Calculated properties

According to HSE06+BSE, Zr2N2O (I4/mmm) has a BSE refractive index at 589 nm of 2.598.
At the DFT-PBEsol level, BiGaO3 (Pnma) shows a mean atomic volume of 11.7 Å3/atom.
According to DFT-PBEsol, Ir4Co8NiPt (C2) (remark: doubtful: it relaxed to a cell whose proportions differ from the given one's by over 8%) has a DOS within ~0.4 eV of EF of 1.379 states/eV per atom, a DOS spin polarization near EF of -15.13 %, a largest atomic spin magnetic moment of 1.615 μB and a ΔH_mix relative to Ir2Co4Pt (Imm2) and Ir2Co4Ni (Imm2) of -2.019 meV/atom.
At the hybrid DFT (HSE06) level, Au(Mg) in Li2MgBr4 (Cmmm) (1 in 8) shows a calculated largest gap near EF of 3.007 eV, a calculated gap between the highest occupied and lowest unoccupied levels of 1.276 eV, a total spin moment per cell of 1 μB and a largest atomic spin magnetic moment of 0.421 μB.
At the DFT (r2SCAN) level, Pd2InPb3 (Fmm2) shows a calculated band-gap energy of 0.00 eV.
According to hybrid DFT (HSE06), Nb substituting for Mg in MgBi2O6 (P42/mnm) (1 in 4) (remark: doubtful) has a total spin moment per cell of 0.250 μB and a largest atomic spin magnetic moment of 0.027 μB.
According to DFT-PBEsol, a neutral Ti vacancy (site 2 of 3) in Ti5C3P2 (R-3m) (40-atom cell) has a DOS within ~0.4 eV of EF of 0.412 states/eV per atom.
At the HSE12s level, Hf substituting for In in Ti2InN (P63/mmc) (25% Hf) shows a DOS within ~0.4 eV of EF of 0.470 states/eV per atom.
At the DFT (LDA) level, neutral In(i) in In2GaAl3P6 (Pm) (24-atom cell, from the pure elements) shows an energy of formation of 3.60 eV.
At the DFT (r2SCAN) level, Y3GeC(100) surface (Cmcm) (3.7 Å film) shows a DOS within ~0.4 eV of EF of 0.763 states/eV per atom.
According to DFT-PBEsol, Au substituting for Cd in CdZnSi2P4 (I-4) (1 in 5) has a calculated largest gap near EF of 1.084 eV and a calculated gap between the highest occupied and lowest unoccupied levels of 0.000 eV.
At the r2SCAN0 level, Sr5CaSe6 (P-62m) shows a calculated band-gap energy of 3.57 eV.
At the DFT (r2SCAN) level, MgTiN2(11-20) surface (R-3m) (10.5 Å film) shows an IP of 4.19 eV.
At the PET-OMat-S (machine-learned potential) level, Pd3CuGa2 (P4/mmm) shows a mean atomic volume of 14.5 Å3/atom.
At the hybrid DFT (HSE06) level, the (010) facet of RuB (ruthenium monoboride) (Immm) (4.9 Å film) shows a DOS within ~0.2 eV of EF of 0.486 states/eV per atom.
At the DFT (r2SCAN) level, neutral Va(Cu) (6-fold site) in Ca3Cu7Zn2 (C2/m) (36-atom cell) shows a mean radial shift ⟨Δr⟩ of the defect's first neighbours (negative if inward) of 0.066 angstrom and a largest displacement magnitude among host-lattice atoms of 0.084 angstrom.